hydroxyl-covered wurtzite-type ZnO(0001) bearing 5.6 bridge-bonded OH groups per square nanometer, surface Zn atom (bonded to 3 O, and to N of the adsorbate; 1.2 Å below the adsorbate-free surface's top heavy atom; one of 2 alike) beside intact adsorbed SiMe2(NMe2)2, surface coverage 0.92 nm⁻² | HSE06 ΔSCF on r2SCAN+rVV10 geometries (remark: its lab check passed, but had no case like this; the slab has an unscreened polarization field; the slab's own field lowers the top's lines by roughly 0.2 eV against the substrate's; its calibration, in a metal, may not carry over; a bond of the surface opens) | Zn 2p3/2 core-level binding energy (CLBE, from the surface's pre-adsorption vacuum level, aligned to one measured peak) 1024.30 eV